DFT results

Within PBE, the (11-20) face of rhombohedral InGa4P3As2 [R3m] (slab thickness = 7.9 Å) (remark: doubtful: it includes the strain energy of another functional's geometry) is found to have a surface formation energy of 0.6 J m-2.

Within r2SCAN, the (100) surface of Ga2AlSb3 [Imm2] (4.3 Å film) is found to have a surface formation energy of 0.5 J m-2.

Within PBEsol+D3(BJ), the (100) face of orthorhombic Ga2AlAsSb2 [Imm2] (slab thickness = 8.6 Å) (remark: doubtful: it includes the strain energy of another functional's geometry) is found to have a surface formation energy of 0.9 J m-2.

Within PBE, the (11-20) face of rhombohedral KTiSe2 [R3m] (slab thickness = 5.6 Å) (remark: doubtful: it includes the strain energy of another functional's geometry) is found to have a surface formation energy of 0.2 J m-2.